Computed values

r2SCAN+rVV10 run on bare W(110), surface W atom (bonded to 10 W, and to O of the adsorbate; 0.1 Å above the adsorbate-free surface's top heavy atom; one of 2 alike) beside intact adsorbed CO2, coverage 0.88 per nm² (remark: at best metastable, as a reacted form is lower) finished: smallest bond length d(W–W) = 2.70 Å, length of the longest tungsten–tungsten bond = 3.20 Å, surface–adsorbate W–O bond length = 2.26 Å